First-principles data

reaction (Cp)* → cyclo[CCHCHCHCH]* + H* on Mo/Si-terminated tetragonal MoSi2(110)
functional: r2SCAN+rVV10//rev-vdW-DF2
remark: the same calculation in rev-vdW-DF2 missed its lab check
barrier height from the adsorbed reactant to the transition state: 0.97 eV